{"formula": "Ni9Pt3Fe4", "sg": "Cmmm", "case": "neutral vacant platinum site (Va_Pt) (site 1 of 2), supercell size: 32 atoms, reference: pure elements", "xc": "PET-OMat-S (machine-learned potential)", "formation energy [eV]": 2.2}
{"formula": "GaPtBa(100) slab", "sg": "P4/nmm", "case": "4.6 Å slab", "xc": "r²SCAN", "remark": "doubtful", "density of states within about 0.2 eV of the Fermi level [states/eV per atom]": 0.625}